Calculated properties

Calculations on SrMnPdAs$_2$ (space group I$\bar{4}$m2) with MACE-MPA-0 (machine-learned potential) (remark: doubtful: it relaxed to a cell whose proportions differ from the given one's by over 8%) yield a Hill shear modulus of 20.96 GPa, a VRH Young's modulus of 55.64 GPa, a C$_{11}$ of 96.41 GPa, a C$_{12}$ of 25.57 GPa, a C$_{13}$ of 43.96 GPa and a C$_{33}$ of 65.46 GPa.
Calculations on the point defect $\mathrm{V_{Zn}}^{0}$ (site 1 of 3) in La$_2$RhAu$_3$Zn$_4$ (space group P$\bar{4}$m2) (supercell size: 30 atoms) with r²SCAN yield a D(E) averaged from about 0.4 eV below to about 0.4 eV above E$_F$ of 0.582 states/eV per atom.
Calculations on Sr$_2$Y$_2$Au$_2$Se$_3$S$_3$ (space group Pm) with r²SCAN yield an atomic volume of 25 Å3/atom.
Calculations on ordered SrMg$_{0.5}$Zn$_{0.5}$ (space group R3m) with WC (remark: doubtful: it includes the strain energy of another functional's geometry) yield a formation energy per atom of 0.0 eV per atom.
With PBEsol, we obtain for the point defect $\mathrm{Ru_{Al}}$ (site 1 of 3) in WAl$_5$ (space group P6$_3$22) (site fraction 1/40) a D(E) averaged from about 0.4 eV below to about 0.4 eV above E$_F$ of 0.300 states/eV per atom.
Calculations on the Au$_2$SnSb(11$\bar{2}$0) surface (space group R$\bar{3}$m) (6.1 Å thick) with r²SCAN yield a vacuum work function of 4.7 eV.
Calculations on Ca$_2$Sc$_2$AlSe$_6$ (space group C2/m) with SG4 yield a D(E) averaged from about 0.4 eV below to about 0.4 eV above E$_F$ of 0.341 states/eV per atom and an alloy formation enthalpy from the C2/m parent compounds Ca$_2$Sc$_3$Se$_6$ and Ca$_2$Al$_3$Se$_6$ of 7.811 meV per atom.
Calculations on the ZrIr$_6$Al$_5$(010) surface (space group Cmmm) (18.8 Å thick) with SCAN+rVV10 (remark: doubtful: it includes the strain energy of another functional's geometry) yield an E$_{surf}$ of 2.9 J/m².
Calculations on the point defect $\mathrm{V_{Ga}}^{0}$ (6-fold site) in CuGa$_5$O$_8$ (space group F$\bar{4}$3m) (supercell size: 28 atoms) with r²SCAN yield a D(E) averaged from about 0.4 eV below to about 0.4 eV above E$_F$ of 0.144 states/eV per atom, an electron spin polarization in an energy window around E$_F$ of -91.25 %, a total spin moment per cell of 3 μ_B and a largest atomic spin magnetic moment of 0.825 μ_B.
Calculations on the point defect $\mathrm{Cu_{Ni}}$ (site 1 of 4) in Co$_2$PtNi$_9$ (space group P4/mmm) (11.1% Cu doping) with PBEsol+DMFT yield a maximum PM-phase persistent d-shell moment of 1.390 μ_B and a max. d-shell μ$_{inst}$ of 1.777 μ_B.
With LDA, we obtain for HfNbV$_2$C$_4$ (space group R3m) a D(E) averaged from about 0.4 eV below to about 0.4 eV above E$_F$ of 0.422 states/eV per atom.
Calculations on B substituting for C (next to 4 Nb) in ZrNb2Si2C5 (space group P3m1) (1 in 20) with r²SCAN yield a D(E) averaged from about 0.4 eV below to about 0.4 eV above E$_F$ of 0.252 states/eV per atom.